Calculated properties

Calculations on Lu on Hf's site next to Y on Hf's site in monoclinic HfO2 in P21/c (charge -1, spin 1/2, about C1 symmetry) with PBEsol on HSE06 geometries (remark: this charge is never the stable one) yield a total net spin on hafnium atoms of -0.03 electrons, a total net spin on lutetium atoms of 0.01 electrons, a total net spin on oxygen atoms of 1.02 electrons and a total net spin on yttrium atoms of -0.01 electrons.